We ran GFN1-xTB (tight binding) on tetragonal ordered GaP0.8Sb0.2 in I-4 (remark: without LO-TO splitting) and found that its top zone-centre optical mode is 337 cm⁻¹.
When cubic HfMnPtRh in F-43m is calculated with HSE06, the frequency of the lowest Γ-point optical mode (negative values denote imaginary frequencies) is 127.5 cm⁻¹.
We ran HISS on tetragonal MoSbBi in I4/mmm (+1.5% biaxial strain in the (001) plane, other dimensions held) and found that its calculated band gap E_g is 0.0 eV.
We ran r2SCAN+rVV10+SOC on cubic IrZnCuGa in F-43m and found that its E_f is -0.1 eV/atom.
We ran r2SCAN on rhombohedral Ti2AlC in R-3m (-1% biaxial strain in the (11-20) plane) and found that its lattice parameter c is 20.45 Å, its volumetric mass density is 4.082 g/cm^3, its mean nearest-neighbour distance is 2.281 Å, its min. C–1NN distance is 2.087 Å, its d_max from C to its first coordination shell is 2.103 Å and its strain along the (11-20) plane normal is 0.394 %. In experiments on unstrained Ti2AlC (211 MAX phase, P63/mmc), the density is 4.1 g/cm³.
We ran r2SCAN+SOC on Ru2CuAl3 in Cmmm (at 5 GPa) and found that its D(E) averaged from about 0.2 eV below to about 0.2 eV above E_F is 0.288 states/eV per atom.
When V2Fe in P-3m1 is calculated with HISS, the D(E) averaged from about 0.2 eV below to about 0.2 eV above E_F is 0.221 states/eV per atom.
When GaAlAs2 in P2/m is calculated with PET-OMAD-S (machine-learned potential), the orientation-averaged phonon thermal conductivity at 300 K is 16.81 W/mK and the average lattice thermal conductivity of the isotopically pure crystal at 300 K is 16.97 W/mK. Experiment gives Al0.5Ga0.5As (alloy, F-43m) a thermal conductivity of 11 W/(m K) (alloy).
We ran SCAN+rVV10 on tetragonal Mg4ScAg in P4/mmm and found that its E_f is -0.1 eV/atom.
When trigonal CsCdTlCl6 in P312 (+1.5% biaxial strain in the (0001) plane, other dimensions held) is calculated with HSE06, the calculated band gap E_g is 3.4 eV.
We ran PBEsol on orthorhombic PtNiGeSi in Pmn2_1 and found that its intrinsic resistivity at 300 K is 18 μΩ cm.
When PbB2SnO6 in R-3 is calculated with HSE06, the calculated direct gap E_g,dir is 5.526 eV.
We ran PBEsol on orthorhombic Sr2HfO4 in Pbam (+1.5% biaxial strain in the (001) plane) and found that its E_strain is 4.913 meV per atom and its mean in-plane stress σ_∥ (positive = tensile) is 3.530 GPa.
When monoclinic Na2In2OSe3 in C2 is calculated with PBEsol (remark: doubtful), the reciprocal of the direction-averaged inverse hole effective mass is 0.497 m_e.
We ran PBEsol0 on Sc3GaO6 in Cmc21 (at 12 GPa) and found that its calculated band gap E_g is 6.6 eV.
When CdInPTe in R3m is calculated with PBEsol, the E_f is -0.2 eV/atom.